Calculated properties

Ga6Al2Se5S3 in P3m1 (+3% biaxial strain parallel to (0001), zero out-of-plane strain) was studied in rev-vdW-DF2, where its effective mass of electrons equals 0.13 m0.

NiTa2Cl12 in P-1 was studied in DFT (r2SCAN) (remark: doubtful), where its effective mass of electrons equals 3.96 m0.

Within DFT (r2SCAN), Pb2BO3Br in P321 is found to have an effective mass of electrons of 0.85 m0.

Within SCAN+rVV10, Au2CdGeS3Se in Cm is found to have an effective mass of electrons of 0.31 m0.

Within TASK, CO2 in Pbcn (at 4.5 GPa) (remark: doubtful) is found to have an effective mass of electrons of 2.52 m0.

BaSiN2 in I-42d was studied in DFT (PBEsol) (remark: doubtful: two programs disagree under PBEsol), where its effective mass of electrons equals 1.13 m0.

C20H16Br2 in P-1 (at 1.5 GPa) was studied in r2SCAN+D3(BJ)+SOC, where its effective mass of electrons equals 1.33 m0.

Within DFT (PBEsol), scheelite-type SrMoO4 in I41/a (at 12 GPa) is found to have an effective mass of electrons of 2.75 m0.

chalcopyrite CdSnP2 in I-42d ([110], [001] shear strain component = +1.8%) was studied in hybrid DFT (HSE06), where its effective mass of electrons equals 0.08 m0. As measured, unstrained CdSnP2 (chalcopyrite, I-42d) has an electron mass of 0.036 m_e (300 K).

Within HSE06+D3, TiSHCl in R3m is found to have an effective mass of electrons of 1.66 m0.

orthorhombic BaTiO3 was studied in vdW-DF-C09, where its effective mass of electrons equals 0.65 m0. When BaTiO3 (P4mm) is measured, the electron mass is 6.5 m_e.

Within HSE06+D3, C3F5AuClN in P21/m (remark: doubtful) is found to have an effective mass of electrons of 2.87 m0.